BaIn<sub>2</sub>Rh (Cmcm), structure optimized with r2SCAN, axes chosen so that b > c > a by PBEsol => ballistic-limit conductance per cross-sectional area, current crossing the (001) plane 0.386 ×10¹⁵ S/m², ballistic-limit conductance per cross-sectional area, current crossing the (100) plane 0.448 ×10¹⁵ S/m², ballistic-limit conductance per cross-sectional area, current crossing the (010) plane 0.285 ×10¹⁵ S/m², ballistic-limit conductance per cross-sectional area, current crossing the (110) plane 0.434 ×10¹⁵ S/m², ballistic-limit conductance per cross-sectional area, current crossing the (101) plane 0.428 ×10¹⁵ S/m², ballistic-limit conductance per cross-sectional area, current crossing the (011) plane 0.379 ×10¹⁵ S/m²